First-principles data

Compound	Symmetry	Case	Theory	Remark	Result
SiH₃N(CH₃)₂(a) → N(CH₃)₂(a) + SiH₃(a) on Si-terminated TaSi₂(10-12) with 7.9 adsorbed CH₃ per nm²	-	supercell area of 1.53 nm²	optB88-vdW//rev-vdW-DF2	the same calculation in rev-vdW-DF2 missed its lab check on clean surfaces' barriers; the layer has a lower arrangement that the search missed; the saddle has no imaginary mode on a rigid slab; the surface itself rearranges; the layer rearranges into a higher form than its reference, and a lower one may exist	energy of the transition state relative to the gas-phase reactant 0.97 eV
bare (11-20) face of 4H-SiC	-	C atom (bonded to 2 O and C, and to C of the surface) of intact adsorbed acetic acid, adsorption density 0.93 nm⁻²	HSE06 ΔSCF on r2SCAN+rVV10 geometries	not checked against measurements; at best metastable, as a reacted form is lower	core-level C 1s binding-energy shift (relative to C bonded to 2 O and C in gaseous AcOH) -1.89 eV
cubic diamond (carbon)	-	La on a lattice site (La_C), neutral charge state, 1 unpaired electron, defect concentration 1 × 10²⁰ cm⁻³	HSE06 (partly with r2SCAN force constants) + T-matrix and Boltzmann transport	the same calculation in r2SCAN missed its lab check; leaves out scattering by the defect's spin or reorientation; rough, as its electronic state depends on the k-points; the force constants are rough	mean phonon-defect scattering rate from the mass change alone (4 THz) 9.3 ns⁻¹; mean phonon-defect scattering rate from the mass change alone (6 THz) 240 ns⁻¹; mean phonon-defect scattering rate from the mass change alone (8 THz) 710 ns⁻¹; mean phonon-defect scattering rate from the mass change alone (12 THz) 96 ns⁻¹; mean phonon-defect scattering rate from the mass change alone (16 THz) 59 ns⁻¹; mean phonon-defect scattering rate from the mass change alone (24 THz) 75 ns⁻¹
Sn on Ga's site near the interface of amorphous Al2O3 on β-Ga2O3(-201)	-	0.5 Å into β-Ga₂O₃ from interface 1	TASK	one site in one model; shallow levels aren't counted	stable charge with the Fermi level at the VBM of β-Ga2O3 1 e; stable charge with the Fermi level at the CBM of β-Ga2O3 -1 e
a-SiO₂ at a surface coverage of 4.1 OH/nm²	-	reaction O-H* + O-Y(OH)2* → (O)2Y(OH)* + H2O (condensation; following O-H* + YCp3 → O-Y(C5H5)2* + CpH and then O-Y(C5H5)2* + H2O → O-Y(C5H5)(OH)* + CpH and then O-Y(C5H5)(OH)* + H2O → O-Y(OH)2* + CpH; the grafted Y is bonded to two O and one OH of the surface), cell area 1.45 nm²	HSE06-D3(BJ)//r2SCAN+rVV10	not checked against measurements; a surface group had already gained or lost an atom, unlike in the equation; may be largely strain; one patch of a glass that a learned potential made; the starting fragment isn't quite the equation's	activation barrier (largest rise from a minimum to a saddle) 0.19 eV; reverse barrier (from the adsorbed products) 0.25 eV; overall barrier (largest rise from any state to a later one, desorption included) 0.89 eV
reaction HfH(NH2)CpCl* → HfH(NH2)(Cp)* + Cl* on Hf/N-terminated HfN(100)	-	-	RPBE//rev-vdW-DF2	this method puts whole depositions too far uphill	reaction energy (each species adsorbed separately) 0.04 eV
amorphous In-Ga-Zn-O (In:Ga:Zn = 5:1:6)	-	O atom (bonded to 4 In; 3.36 Å from the defect) at an O vacancy (charge +2; the missing O was bonded to 1 In and 3 Zn; nearest metals Zn at 2.2 Å, In at 2.3 Å, Zn at 2.3 Å, Zn at 2.9 Å and Zn at 3.7 Å)	LAK on r2SCAN geometries	such values missed their lab check; a learned potential made the glass; includes a lasting rearrangement of the glass	quadrupole coupling C_Q of ¹⁷O -1.57 MHz
chlorine substituted on an Si site at the coincidence interface of Pnma NiSi(010) with Ta-terminated TaN(0001) in the WC structure	-	1.42 nm² of interface per solute atom, surface cell ratio 5:19, relative rotation 7.4°, residual TaN strain 3.5% / -3%	PBEsol	not checked against measurements; an idealized interface, with no sites tried inside the TaN	segregation energy from a substitutional site in bulk NiSi (negative if bound) (most stable site) -1.42 eV
M-phase (P21/c) HfO₂ (001) film with 6 layers of metal ions and vacuum on both sides	-	2×1 cell, bare, 2 In_Hf + 1 V_O per 53 Å² cell, dopants in the second cation layer	one-shot HSE06 on r2SCAN+rVV10 orbitals and geometries	not checked against measurements	solution energy (taking up bixbyite In2O3 and giving off monoclinic HfO2) 0.913 eV per In
(ethylcyclopentadienyl)(cyclo[CCH₂CH₂CHCHCH₂CH₂CH])Rh fragment on Rh(100)	-	-	RPBE//rev-vdW-DF2	the same calculation in rev-vdW-DF2 missed its lab check; an adsorbate's ring lies on the surface, and has nearly left its metal; some starts fell apart, so it may be short-lived	formation energy (against Rh(s), CH4(g) and H2(g)) 17.01 eV
Ga on Hf's site near the interface of amorphous HfO2 on amorphous InGa3Zn2O8	-	0.8 Å into the amorphous HfO2 from interface 2, at a site bonded to 6 O	HSE06	one site in one model; shallow levels aren't counted	stable charge with the Fermi level at the VBM of amorphous InGa3Zn2O8 1 e; stable charge with the Fermi level at the CBM of amorphous InGa3Zn2O8 -1 e
the reaction N2H4* → 2 NH2* on Ir(111) precovered with 7.8 CO per nm²	-	1.03 nm² cell	r2SCAN+rVV10//rev-vdW-DF2	not checked against measurements; the layer rearranges into a higher form than its reference, and a lower one may exist	reaction energy (each species adsorbed separately) -0.85 eV
gaseous Cr(C6H6)⁺	-	sextet, cation of: (benzene)chromium	ωB97X-D3(BJ)	-	Cr-C distance (center to ligand) 2.584 Å
rhombohedral LaAlO3	R-3c	Mg on Al's site next to N on O's site, charge +4, C1 symmetry, local vibrational mode: the 2nd highest of 4 found about its light atoms, mainly a stretch of O-N	r²SCAN	-	share of the mode's kinetic energy (on the defect's N) 0.55; share of the mode's kinetic energy (on an O 1.30 Å from the defect's N) 0.35; share of the mode's kinetic energy (on an O 1.29 Å from the defect's N) 0.06; angle of the motion from the c axis (for the defect's N) 46 degrees
a free-standing (001) film of 6 cation layers cut from polar orthorhombic (Pca21) ZrO2	-	polar axis c, with 1 × (F⁻ added on the positive face and H⁺ added on the negative face) per 27 Å² cell	PBEsol on r2SCAN+rVV10 geometries	not checked against measurements; rough, as the bare film leaves this phase	energy change from the bare film (per pair of charges put on the faces, taking up HF, negative if favorable) -0.988 eV
O-site F dopant in amorphous InGaZnO (In/Ga/Zn = 3/1/1)	-	replacing O that was bonded to In at 2.12, 2.24, 2.34 and 2.37 Å, Fermi energy at the conduction band edge, with respect to ½F₂ and ½O₂	HISS	a learned potential made the glass; not checked against measurements; one site in one model; includes a lasting rearrangement of the glass	formation energy (charge +1) -1.27 eV
surface-fluorinated (-111)-oriented monoclinic HfO₂ (fluorine areal density 18.3 nm⁻²)	-	Cl atom (bonded to Ti; one of 3 alike) of intact adsorbed TiCl4, adsorption density 0.76 nm⁻²	PBEsol ΔSCF on r2SCAN+rVV10 geometries	its lab check passed, but had no case like this; the surface is metastable, as it has a lower form; partly dissociated, with a bond stretched by over 18%; a bond of the surface opens	core-level Cl 2p3/2 binding energy (from the vacuum level of the adsorbate-free surface, calibrated to one measured line) 204.96 eV
Ni2Si	Pnma	Al on Si's site, rich limits set by the pure elements or spontaneous vacancies, ignoring other compounds	r²SCAN	not checked against measurements	solution energy (Ni-rich, Al from bulk Al) -1.63 eV; solution energy (Si-rich, Al from bulk Al) -0.05 eV
hydroxylated bixbyite In₂O₃(111) with 3.4 bridging OH/nm²	-	reaction O-H* + O-In(acac)2* → (O)2In(acac)* + Hacac (later ligand exchange; following O-H* + In(acac)3 → O-In(acac)2* + Hacac; the grafted In is bonded to one O and one OH of the surface), 1.78 nm² supercell	r2SCAN+rVV10	this method missed its lab check on barriers; a higher saddle may lie on the way; may be largely strain	activation barrier 2.08 eV; reverse barrier (from the adsorbed products) 0.59 eV; overall barrier (largest rise from any state to a later one, desorption included) 2.57 eV
Ga replacing Al near the interface between an Al₂O₃ overlayer and Al₀.₂₅Ga₀.₇₅N(0001)	-	0.9 Å into amorphous Al₂O₃ from interface 2 (N face, (000-1), of Al₀.₂₅Ga₀.₇₅N), site bonded to 1 N + 3 O	HSE06	one site in one model; one charge is only metastable; the glass itself may hold the carrier; this method missed its lab check; includes rebonding	vertical level above valence band of Al0.25Ga0.75N (charge +1 to 0) 1.92 eV; relaxation energy after the vertical transition (charge +1 to 0) 2.33 eV; mass-weighted displacement ΔQ between the charge states (+1/0) 8.7 amu^½ Å
a-In-Zn-O (cation ratio In:Zn = 2:1)	-	Zn atom (bonded to 4 O at 1.94 to 2.04 Å), quenched sample no. 4, free of defects	r²SCAN	such values missed their lab check; a learned potential made the glass	quadrupole coupling C_Q of ⁶⁷Zn 22.7 MHz; field-gradient asymmetry η 0.55
a-Ga₂O₃	-	O atom (bonded to 3 Ga; 3.54 Å from the defect) at interstitial H (charge -1; as a hydroxyl; nearest metals Ga at 2.5 Å, Ga at 2.5 Å, Ga at 2.7 Å, Ga at 3.2 Å and Ga at 3.2 Å)	r²SCAN	such values missed their lab check; a learned potential made the glass; metals trap two of the electrons	quadrupole coupling C_Q of ¹⁷O 5.55 MHz; field-gradient asymmetry η 0.20
wurtzite ZnO doped with 50% Ca on the cation sites	-	zero external stress, random alloy modelled by one Zn₂₄Ca₂₄O₄₈ SQS, no domain walls	r2SCAN+rVV10	this method missed its lab check; uncertain, as one strain is very soft	piezoelectric constant d33 55.5 pm/V; piezoelectric constant d31 -19.2 pm/V; piezoelectric constant d15 -4.5 pm/V
wet etching of the Si-O bond of SiF₃-OAl(OH)₃⁻ by HF₂⁻ (cluster model of a silicate of Al)	-	3 additional explicit H₂O, etchant at 1 mol L⁻¹, alternative pathway (associative) rather than the lowest found	r2SCAN-D4/SMD//B3LYP-D4	this method missed its lab check; continuum solvation is poor at so high a charge; the metal has fewer neighbors than in many solids, so may react far more easily than its film; the metal may hold too few waters; forms with a further bridge, which can be much lower, were left out	Gibbs energy barrier at 25 °C (largest rise from the reactants or any minimum reached first) 49.8 kJ/mol